{"formula": "Zr8MgAl", "sg": "P4/m", "xc": "HSE06", "calculated electronic band gap [eV]": 0.0}
{"formula": "VPd2Au", "sg": "P4/mmm", "xc": "HISS+SOC", "C44 [GPa]": 65.49}
{"formula": "HfV3P2", "sg": "I4mm", "case": "biaxial ε∥ = +0.75%, (110) plane", "xc": "r²SCAN", "strain along the (110) plane normal [%]": -0.336}
{"formula": "AgCdInSe3", "sg": "Cm", "xc": "evGW0@r2SCAN", "calculated electronic band gap [eV]": 0.5}